{"formula": "HfZrPtTe5S", "sg": "Cm", "xc": "hybrid DFT (HSE06)", "remark": "doubtful: it includes the strain energy of another functional's geometry", "E_mix (ref. HfZrPtS₆ and HfZrPtTe₆, both Cm) [meV/atom]": 39.30}